- α-cristobalite SiO2(101) with 4.9 single silanols per nm², band of the O-H stretch of weakly hydrogen-bonded OH bonded to Si (the higher in wavenumber of 2 such; one mode per cell) at the reacting site after the step O-H* + BCl3 → O-BCl2* + HCl, 1.6 nm² cell: rev-vdW-DF2 (remark: not checked against measurements; the product may have lower forms) infrared intensity per cell for polarization perpendicular to the surface 1.3 km/mol
- the reaction Ru(CH2CHCHCH2)(PhEt)* → Ru(CH2CHCHCH)(PhEt)* + H* on Ru(10-15) precovered with 11.8 H per nm², 1.69 nm² cell, PhEt: ethylbenzene: rev-vdW-DF2 (remark: this method missed its lab check on clean surfaces' barriers; the barrier may be too low, as DFT didn't follow the whole path) apparent activation energy relative to the gas-phase reactant -2.40 eV
- the reaction Rh(CH2CHCH2)3* → Rh(CH2CHCH2)2(CH2CHCH)* + H* on Rh(111) precovered with 10.2 O per nm², 1.57 nm² cell: RPBE//rev-vdW-DF2 (remark: the clean surface was searched harder than the layer; it binds differently on the clean surface) TS energy shift, covered minus clean surface, gas-referenced 0.17 eV
- baddeleyite-type hafnium oxide, Nb_Hf-Zr_Hf associate, charge 0, spin 1/2, about C1 symmetry, nucleus: Hf with 7 O at 2.05 to 2.25 Å, 3.45 Å from the atom with the most spin: HSE06 Voronoi spin population of the atom 0.004 electrons, N_d↑ − N_d↓ in the atom's PAW sphere 0.003 electrons
- sapphire (alumina), vanadium dopant on an Al site, charge +1, spin 1/2, about C1 symmetry, nucleus: O with 3 Al at 1.87 to 2.01 Å and 1 V at 1.88 Å, 1.88 Å from the atom with the most spin: DD-PBE0 on HSE06 geometries a_iso(¹⁷O) 2.17 MHz, ¹⁷O dipolar hyperfine coupling T (A∥ = a_iso + 2T) -5.91 MHz, C_Q(¹⁷O) -1.96 MHz, Voronoi spin population of the atom 0.020 electrons
- bare AlN(10-10), ordered monolayer of the phosphonic acid C11H26NO3P (R-PO(OH)2 → RPO3H* + H*, R = 11-aminoundecyl, H* on a surface anion), 4.32 molecules per nm², 2 per cell: r²SCAN+rVV10 on rev-vdW-DF2 geometries (remark: not checked against measurements; protons moved, so the layer isn't quite the equation's product; the molecules pull a cation off the surface, and may etch it) reaction energy per molecule relative to the uncoated surface and gas-phase molecules (negative = favorable) -6.93 eV
- clean, adatom-reconstructed silicon(111)-2×2 surface, band of the Si-B stretch of BH3 bonded to Si (one mode per cell) at the reacting site after the step B2H6(g) → BH3* + BH3(g) (at an adatom and the nearest rest atom (bare Si and bare Si)), 1.5 nm² cell: PBEsol (remark: the product may have lower forms) avg. bond length (stretching bonds) 2.002 Å
- amorphous In-Zn oxide (In:Zn = 1:2), Zn atom (bonded to 4 O at 1.93 to 2.06 Å), defect-free, quenched sample 3: HSE06 on r²SCAN geometries (remark: such values missed their lab check; a learned potential made the glass) QCC C_Q for Zn-67 -15.1 MHz